First-principles data

Compound	Symmetry	Theory	Unscreened plasma frequency [eV]	r.m.s. Fermi speed [×10⁵ m/s]	Product of resistivity and mean free path [×10⁻¹⁶ Ω m²]	Minimum plasma frequency [eV]	Maximum plasma frequency [eV]	ρλ along the most favorable axis [×10⁻¹⁶ Ω m²]
Sr3Zn2Al7	R-3m, no. 166	DFT (r2SCAN)	4.49	6.77	17.9	3.72	4.83	15.2
Mg3ZnGa	C2/m, no. 12	DFT (r2SCAN)	6.45	10.1	12.5	5.38	7.71	9.49
PbTi4S8	R-3m, no. 166	DFT (r2SCAN)	2.12	2.86	32.7	0.54	2.57	22.3
Ba2Pt6BAs	R-3m, no. 166	DFT (r2SCAN)	1.98	2.54	37.0	1.44	2.21	31.4